{"compound": "ordered Sr0.5Ca0.5AgBi", "space_group": "#164", "method": "r2SCAN+rVV10", "Sr 4d partial density of states at the Fermi level per eV per Sr atom": 0.023, "Ca 3d partial density of states at the Fermi level per eV per Ca atom": 0.039, "Ag 4d partial density of states at the Fermi level per eV per Ag atom": 0.004, "Bi 6s partial density of states at the Fermi level per eV per Bi atom": 0.003, "Bi 6p partial density of states at the Fermi level per eV per Bi atom": 0.014}
{"compound": "In1 Mg6 Zn5", "space_group": "#10", "method": "r2SCAN meta-GGA", "Zn 3d partial density of states at the Fermi level per eV per Zn atom": 0.005, "In 5s partial density of states at the Fermi level per eV per In atom": 0.078, "In 5p partial density of states at the Fermi level per eV per In atom": 0.45}